crystal  symmetry  case  functional  remark  result  measured
GeO₄Ti  Cmmm  -  r²SCAN  -  formation energy per atom -2.5 eV/atom  -
Ag2CdSnTe4  I-42m  -  r²SCAN+rVV10  -  volumetric mass density 5.95 g/cm³; energy above the lowest-energy combination of other phases 24 meV per atom; cohesive energy 2.84 eV/atom  -
beta-chromic arsenate  -  -  r²SCAN+U  the magnetic order is undecided  highest magnetic moment on any atom 2.41 Bohr magnetons; magnetization 0.52 T; energy of the lowest non-ferromagnetic order relative to the ferromagnetic state 0.0 meV per magnetic atom  -
SbSeZr  Immm  (011) surface  r²SCAN+rVV10  -  surface formation energy 0.6 J m-2  -
CrFeMgO₄  Imma  -  r²SCAN+U+rVV10  -  mean atomic volume 11 A^3/atom  -
Al₃La₄O₁₀  I4/mmm  -  r²SCAN  -  modulus of elasticity in shear 113 GPa; elastic modulus (E) 284 GPa  -
monoclinic MnMoO₆Sr₂  -  -  r²SCAN+U  -  volumetric mass density 5.46 g/cm³; energy above the lowest-energy combination of other phases -14 meV per atom  MnMoO6Sr2 ((NH4)3FeF6 type, Fm-3m): density = 5.516 g/cm³ (X-ray density)
V3MoO6  R-3  start: HSE06  G0W0 from HSE06  -  E_g (G0W0/HSE06) 1.86 eV; minimum direct quasiparticle gap within a single spin channel (G_0W_0, HSE06 starting point) 1.86 eV; energy separation between spin-up and spin-down conduction band minima from one-shot GW on HSE06 0.00 eV; valence band edge spin splitting (HSE06+G0W0) 0.00 eV  -
Sc4SbTe3  I4/mmm  -  r²SCAN+rVV10  -  modulus of elasticity in shear 37 GPa; elastic modulus (E) 94 GPa  -
Ag₂CdS₄Si  Pmn2₁  -  r²SCAN+rVV10  -  formation energy per atom -0.6 eV/atom  -
BaMn₄P₄Y  P4/mmm  -  r²SCAN  -  mean atomic volume 18 A^3/atom  -
Br₅CoCs₃  Pnma  -  r²SCAN+U+rVV10  -  net magnetization 0.0 Bohr magnetons per atom  -
AlFeNb  Amm2  -  r²SCAN  -  modulus of elasticity in shear 99 GPa; elastic modulus (E) 245 GPa  -
CoSc₂  I4/mcm  (312) surface  r²SCAN  -  surface formation energy 1.3 J m-2  -
O₇PbTi₃  P2₁/m  -  HSE06  -  calculated electronic band gap 3.3 eV  -
Hf₇N₈  P1̄  (12̄0) surface  r²SCAN  -  surface formation energy 1.6 J m-2  -
Cl₂CrF  Immm  -  r²SCAN+rVV10  -  net magnetization 0.0 Bohr magnetons per atom  -
F₆InMo  R3̄  -  r²SCAN+U  -  calculated electronic band gap 3.4 eV  -
aluminium antimonate (AlSbO₄)  I4̄  -  r²SCAN  -  formation energy per atom -2.0 eV/atom  -
ordered Ba₀.₅Sr₀.₅O  R3̄m  -  AFQMC on cohesion (against r²SCAN+rVV10)  -  auxiliary-field quantum Monte Carlo correction to the cohesive energy -0.26 eV/atom  -
Fe₂Ga₃Mn  Cmmm  (010) surface  r²SCAN  -  surface formation energy 1.4 J m-2  -
AgMg2InTe4  I-42m  -  r²SCAN+rVV10  -  net magnetization 0.0 Bohr magnetons per atom  -
B₂Ca₃Ni₇  R3̄m  -  PBEsol+DMFT at 600 K with a fixed double counting  -  magnetic-ion contribution to the states at the poorer edge of the DMFT gap (0 if there is no gap or a wide band sets it) 0.00 %  -
Hf₃Zn₅  Cmcm  (011) surface  r²SCAN  -  surface formation energy 1.8 J m-2  -